{"formula": "lanthanum replacing Hf at the (110) twin boundary in monoclinic HfO2", "case": "substituting on the most open Hf site, charge -1, one solute atom per 1.15 nm²", "xc": "DFT-r2SCAN", "remark": "not checked against measurements; no finite-size charge correction", "bulk-to-segregation-site energy difference for the solute, substitutional in bulk HfO2 as reference (negative = exothermic segregation) [eV]": -0.52}